* amorphous SiO₂ surface bearing 4.1 OH groups per nm², reaction ethanedithiol → C2H5S2* + H* (by S-H scission, opening one of the surface's Si-O bonds; ethanedithiol = 1,2-ethanedithiol), 1.45 nm² cell, gas at 10 Pa: transition-state theory on r²SCAN+rVV10 (remark: this method missed its lab check on sticking probabilities; one patch of a glass that a learned potential made; the slab has a lower form) activation energy for reaction out of the adsorbed state from the Arrhenius equation at 250 °C 1.39 eV, log₁₀ of the Arrhenius prefactor for the surface reaction starting from the adsorbed state, in s⁻¹, at 250 °C 11.6, log10 of the surface reaction rate constant relative to the adsorbed state, k in s⁻¹, T = 250 °C -1.8, lg(k_rev/s⁻¹), T = 250 °C 3.5, log10(r_fwd / s⁻¹) per site at 250 °C, reverse reaction neglected -6.5